anticotunnite dimagnesium silicide, arsenic atom occupying a silicon lattice site, sublattice concentration 1/16; vdW-DF2; density of states within about 0.4 eV of the Fermi level: 0.188 states/eV per atom